First-principles data

Compound, Space group, System, Method, Remark, Result
In4Rh2Ir (10-11), "R-3m, #166", 3.8 Å thick film, optB88-vdW, -, E_vac − EF 3.76 eV
InCu3Au (001), "Imma, #74", 12.7 Å thick film, HSE06, doubtful: it includes the strain energy of another functional's geometry, surface energy 1.09 J m⁻²
FeGeOSe, Pca21, "sheet, 1 layer", r2SCAN+rVV10, not the ground state, energy of cleavage 0.32 J m⁻²
Li4BaBi2, R-3m, "(10-10) surface, 4.2 Å film", LDA, doubtful: it includes the strain energy of another functional's geometry, surface energy 0.65 J m⁻²
NiTi2, "I4/mmm, #139", -, PBEsol+SOC, -, N(E) within ~0.2 eV of EF 0.792 states/eV per atom
Mg2Ta2O7, P-1, -, PBEsol, -, harmonic average of the effective mass of holes over crystal directions 2.293 m_e; VRH shear modulus G 50.07 GPa; polycrystalline Young's modulus (Hill) 130.7 GPa; VRH Poisson's ratio 0.305; aggregate compressional wave velocity VP 5.338 km s⁻¹
AlPtSr2, "R3m, #160", "neutral point defect Sr(i), 28-atom supercell, elemental reference states", r2SCAN, -, energy of formation 1.83 eV
BaSb2AlGaO7, R3, -, PBEsol, -, harmonic average of the effective mass of holes over crystal directions 1.427 m_e; alloy formation enthalpy from the R32 parent compounds BaSb2Al2O7 and BaSb2Ga2O7 -0.311 meV per atom
In2La6N (111), "Fm-3m, #225", 5.8 Å thick film, r2SCAN, -, E_vac − EF 2.89 eV
IrHf6Sb2, "P31m, #157", "neutral point defect Va(Hf) (14-fold site), supercell of 27 atoms", r2SCAN, -, maximum host-atom displacement Δr_max 0.206 Å
Bi2SrO4, "C2/m, #12", -, HSE06, -, theoretical largest energy gap near the Fermi level 3.735 eV; theoretical HOMO-LUMO gap 3.735 eV
1T-PtSe2, P-3m1, "neutral Pt interstitial, 27-atom cell", rVV10, -, N(E) within ~0.4 eV of EF 0.394 states/eV per atom
Na9Ag3Sb4O16, P2, -, SevenNet-0 (machine-learned potential), -, bulk modulus B0 49 GPa
AuSrSbTe3 (010), "P2_1/m, #11", 4.4 Å thick film, r2SCAN, -, surface energy 0.28 J m⁻²
Ni4MnGe (100), "C2/m, #12", 7.5 Å thick film, HSE06, -, magnetic moment per atom 1.08 Bohr magnetons per atom
L12 Pd3V, -, "point defect Mo(V), 1 out of 8", PBEsol, -, length of lattice vector a 3.846 Å; mean dopant–neighbour distance over the 12 closest atoms 2.719 Å; lattice volume change on a per-atom basis 0.611 %
ordered Sc0.375Ga0.25Al0.375N, "P3m1, #156", -, HSE06, -, theoretical largest energy gap near the Fermi level 3.833 eV; theoretical HOMO-LUMO gap 3.833 eV
A15 AlMo3, -, "point defect Pb(Al), 1 out of 8", LDA, doubtful: it includes the strain energy of another functional's geometry, substitution energy 2.58 eV
beta-Co, -, "point defect Re(Co), 1 out of 27", TASK, -, N(E) within ~0.4 eV of EF 0.903 states/eV per atom; spin polarisation near the Fermi level -60.67 %; net μ_spin per cell 48.09 μ_B; highest spin magnetic moment among all atomic sites 1.888 μ_B
Pt2WTiSi4, "P4/mmm, #123", "neutral point defect Va(Pt) (next to 2 Pt, 8 Si and 4 W), 32-atom supercell, elemental reference states", r2SCAN, -, energy of formation 1.66 eV
ordered Mg0.5Cd0.25Hg0.25Se, "P3m1, #156", "point defect Al(Cd), 1 out of 4", HSE06, -, theoretical largest energy gap near the Fermi level 1.274 eV; theoretical HOMO-LUMO gap 0.000 eV
Al4FeLa, "Pmma, #51", -, r2SCAN, -, length of lattice vector a 7.677 Å; b 4.065 Å; unit cell dimension c 7.028 Å
SnSrS2 (100), "P2_1/m, #11", 12.6 Å thick film, HISS, -, ionization energy 5.17 eV
In5Te2Se2S, R3m, -, r2SCAN, -, ΔHf -0.47 eV atom⁻¹
NiWTi2, "Cmmm, #65", -, PBEsol, -, N(E) within ~0.4 eV of EF 0.935 states/eV per atom; VRH shear modulus G 62.63 GPa; polycrystalline Young's modulus (Hill) 168.8 GPa; VRH Poisson's ratio 0.347; aggregate compressional wave velocity VP 5.239 km s⁻¹; transverse wave speed cT in a polycrystalline solid 2.533 km s⁻¹
Ag2V3, "I4/mmm, #139", "point defect Fe(V) (8-fold site), 1 out of 15", r2SCAN+rVV10, -, substitution energy 0.81 eV
HfGe2, "C2/c, #15", "point defect Sb(Ge) (8-fold site), 1 out of 20", PBEsol, -, substitution energy 0.74 eV
IrBaCsH6 (110), "F-43m, #216", 8.8 Å thick film, HSE06, -, theoretical VBM–CBM gap 3.49 eV
Al5Co6Ti, "Cmmm, #65", -, r2SCAN, -, volume 11.5 Å³ per atom
Bi2MnGeS6, "R3, #146", "neutral point defect Mn(Bi) (site 2 of 2), 30-atom supercell, elemental reference states", AM05, not the ground state; doubtful: it includes the strain energy of another functional's geometry, energy of formation 1.00 eV
HfNb2VC4, I4/mmm, -, PBEsol, -, N(E) within ~0.2 eV of EF 0.394 states/eV per atom; VRH shear modulus G 206.8 GPa; polycrystalline Young's modulus (Hill) 503.7 GPa; c11 649.2 GPa; c12 114.4 GPa; c13 120.1 GPa
Ni6CoTi, "P4/mmm, #123", -, r2SCAN+rVV10, -, N(E) within ~0.4 eV of EF 0.819 states/eV per atom; spin polarisation near the Fermi level -67.66 %; highest spin magnetic moment among all atomic sites 2.170 μ_B